Task: estimate the PBEsol result for Ba2MgO3 [C2/c].
Answer: calculated VBM–CBM gap 3.66 eV

Q: What does MACE-MPA-0 (machine-learned potential) give for the V-Mn-Ru compound V₂MnRu₃ [P4/mmm] (remark: not the ground state)?
A: The formation energy from the elements is -0.20 eV/atom.

Task: estimate the LDA result for a thallium dopant on a mercury site in cadmium mercury telluride CdHgTe₂ [P3m1] (substitution level 1/9) (remark: doubtful).
Answer: total magnetic moment per cell 0.498 Bohr magnetons and highest spin magnetic moment among all atomic sites 0.088 Bohr magnetons

Q: What does r2SCAN give for the (112̄0) facet of Pd-Au-In-Sn compound Pd₃Au₂In₂Sn [R3m] (film 4.4 angstroms in thickness) (remark: doubtful)?
A: The density of states within about 0.2 eV of the Fermi energy is 0.551 states/eV per atom.

Q: What does rVV10 give for an erbium dopant on an indium site (6-fold site) in indium selenide In₃Se₄ [R3̄m] (substitution level 1/12)?
A: The substitutional energy is -2.94 eV.

Q: What does MACE-MPA-0 (machine-learned potential) give for the (100) facet of Sr-In-Sn compound Sr₂InSn [P2₁/m] (film 18.7 angstroms in thickness)?
A: The specific surface energy is 0.56 J/m2.

Task: estimate the r2SCAN result for the (101̄0) facet of hP6-WB₂ (film 5.0 angstroms in thickness).
Answer: average nearest-neighbor distance 1.811 Å, slab thickness d between the centres of the outermost atoms 3.195 Å and shortest interatomic distance d_min 1.606 Å

Task: estimate the r2SCAN+rVV10 result for the (100) surface of La2AuCu [Pmn21] (9.3 Å film) (remark: doubtful).
Answer: density of states within about 0.2 eV of the Fermi energy 0.962 states/eV per atom

Task: estimate the r2SCAN+SOC result for Sc6Ru5 [Immm].
Answer: calculated VBM–CBM gap 0.00 eV

Task: estimate the PBEsol result for a (001) thin film of Mg-Zr compound MgZr (parent-cubic {100} orientation, thickness of about 10 Å, with replacement of the outermost magnesium by zinc).
Answer: average nearest-neighbor distance 2.849 Å, vertical distance between the top and bottom atoms 6.067 Å and separation between a replacement atom and the closest atom in the rest of the thin film 2.849 Å

Q: What does rMS-RPBEl give for the Ca-Mg-Ag compound CaMg₅Ag₂ [Immm]?
A: The calculated VBM–CBM gap is 0.00 eV.

Task: estimate the MS-B86bl result for a neutral sulfur-site vacancy (site 1 of 6) in hafnium tantalum tin sulfide HfTaSnS₆ [P3m1] (36-atom supercell).
Answer: density of states within about 0.4 eV of the Fermi energy 0.341 states/eV per atom

Q: What does PET-OMat-S (machine-learned potential) give for the calcium gold indium germanide Ca₃AuIn₃Ge₂ [P6̄2m]?
A: The C44 is 35.74 GPa, the Hill-averaged Poisson ratio is 0.233, the longitudinal wave speed c_L in a polycrystal is 3.930 km s⁻¹, the shear sound speed (polycrystalline) is 2.320 km s⁻¹ and the θ_D from elastic constants is 264.2 K.

Q: What does vdW-DF2 give for the (100) surface of Be2SnGeP4 [I-4] (13.2 Å film) (remark: doubtful: it includes the strain energy of another functional's geometry)?
A: The specific surface energy is 0.86 J/m2.

Task: estimate the r2SCAN result for the Hf-Zr-Fe-Cu compound HfZrFe₂Cu [Cc].
Answer: formation energy from the elements 0.12 eV/atom

Q: What does r2SCAN give for the (101) surface of Y2RuF2 [I4/mmm] (13.5 Å film) (remark: doubtful)?
A: The density of states within about 0.2 eV of the Fermi energy is 0.376 states/eV per atom.

Task: estimate the r2SCAN result for a neutral sulfur interstitial in sodium indium sulfide Na₅InS₄ [P2₁/m] (supercell size: 40 atoms, reference: pure elements).
Answer: formation enthalpy 0.61 eV

Task: estimate the PBEsol result for the (0001) facet of Au-Zn-Ga compound Au₆Zn₈Ga [R3̄] (film 10.7 angstroms in thickness).
Answer: specific surface energy 1.08 J/m2

Task: estimate the PET-OMat-S (machine-learned potential) result for the Co-Rh-Pt-Ni compound Co₃Rh₂PtNi₂ [Cm].
Answer: G_Hill 93.09 GPa, isotropic Young's modulus in the Voigt–Reuss–Hill (VRH) scheme 233.8 GPa, highest phonon frequency at q = 0 for the cell used in the calculation 266.9 cm⁻¹, alloy formation enthalpy from the Cm parent compounds Co₅PtNi₂ and Rh₅PtNi₂ 11.42 meV atom⁻¹, Hill-averaged Poisson ratio 0.256 and longitudinal wave speed c_L in a polycrystal 4.947 km s⁻¹

Task: estimate the r2SCAN result for the calcium palladium germanide CaPd₄Ge₂ [P4₂/mnm].
Answer: a 7.917 Å and c 3.838 Å

Q: What does HSE06 give for the (100) facet of Ag₂CuSbTe₄ [I4̄2m] (film 9.3 angstroms in thickness) (remark: doubtful: it includes the strain energy of another functional's geometry)?
A: The specific surface energy is 0.36 J/m2.

Q: What does PBEsol give for a cadmium dopant on an indium site in rhodium indium silicide Rh₂InSi [P4/mmm] (substitution level 1/8)?
A: The substitutional energy is -0.16 eV.

Task: estimate the LDA result for Fe substituting for Rh in BaRhZn2 [R3m] (1 in 8).
Answer: density of states within about 0.4 eV of the Fermi energy 0.603 states/eV per atom, spin polarization P close to the Fermi level -13.86 %, total magnetic moment per cell 2.238 Bohr magnetons and highest spin magnetic moment among all atomic sites 2.289 Bohr magnetons

Q: What does mTASK give for the (101̄0) facet of Mg-Zr-Al compound MgZrAl [P6̄2m] (film 13.6 angstroms in thickness)?
A: The density of states within about 0.2 eV of the Fermi energy is 0.673 states/eV per atom.